Simulation summary

H_O in low-density a-InGaZnO₄ (5.53 g/cm³), q = +1, H–Ga = 1.63 Å, H–Zn = 1.76 Å, nearest O at 2.48 Å from H
functional: DFT (r2SCAN)
remark: a learned potential made the glass; this method's wavenumbers just missed their lab check
highest hydrogen mode frequency, harmonic: 1720 cm⁻¹
q_Bader(H): -0.45 e